DFT results

crystal & symmetry & functional & result \\
\hline
Nb3Ni8Pd & I4/mmm & DFT (r2SCAN) & K_0 227 GPa \\
SrCa2F6 & P-3m1 & r²SCAN+rVV10 & ΔE_f -4.28 eV atom⁻¹ \\